Task: estimate the MACE-MPA-0+D3(BJ) (machine-learned potential) result for MgCd2ZnO4 in P3m1 (remark: without LO-TO splitting).
Answer: highest-frequency Γ mode without LO–TO splitting 561 1/cm

Q: What does PBEsol give for Ba$_2$GeSi$_3$ in Imm2?
A: The DOS within ~0.2 eV of E$_F$ is 0.316 states/eV per atom.

Q: What does PBE+D3 give for CGePb$_2$ in P3m1 (remark: doubtful: it includes the strain energy of another functional's geometry)?
A: The formation enthalpy is 1.04 eV atom⁻¹.

Task: estimate the MACE-MPA-0 (machine-learned potential) result for Y3InO in Pm-3m.
Answer: formation enthalpy -1.50 eV atom⁻¹

Task: estimate the r2SCAN result for GeHf$_3$O$_8$ in Pmmm.
Answer: formation enthalpy -3.31 eV atom⁻¹

Q: What does Tersoff (force field) give for Ge$_5$Si$_9$ in Cm?
A: The average volume per atom is 20.9 Å^3/atom.

Q: What does PBEsol give for HfN$_6$Nb$_5$ in P$\bar{6}$m2 (+1.2% uniaxial strain along [11-20])?
A: The average volume per atom is 10.6 Å^3/atom.

Q: What does SevenNet-l3i5 (machine-learned potential) give for TiSi3O8 in P3m1 (+1.5% biaxial strain in the (10-10) plane)?
A: The E$_{strain}$ is 4.707 meV/atom and the mean in-plane stress (negative in compression) is 2.655 GPa.

Task: estimate the LDA result for CrMnTe$_2$ in Pnnm (+0.75% biaxial strain in the (001) plane).
Answer: average volume per atom 19.1 Å^3/atom

Task: estimate the PBE result for CIn$_2$O in P4/mmm (-1% biaxial strain in the (001) plane).
Answer: average volume per atom 13.6 Å^3/atom

Task: estimate the HSE06@PBE result for Ba$_2$CdHgS$_4$ in Pmn2$_1$.
Answer: calculated minimum direct band gap 2.396 eV

Task: estimate the LDA result for Pb$_3$S$_2$Se in I4/mmm (remark: without LO-TO splitting).
Answer: highest-frequency Γ mode without LO–TO splitting 190 1/cm